DFT (PBEsol) gives CaSn2Se3 (P-3m1) a ΔEf of -0.9 eV atom⁻¹.